C20H10N2 (space group P-1) (under 6 GPa) was studied in HSE06+D3(BJ), where its theoretical Eg equals 1.10 eV.

Co3Ag2Cu2 (space group I4mm) was studied in DFT (r2SCAN), where its lattice constant a equals 2.691 Å, its unit cell dimension c equals 25.20 Å, its D_calc equals 9.456 g/cc and its average nearest-neighbor distance ⟨dNN⟩ equals 2.517 Å.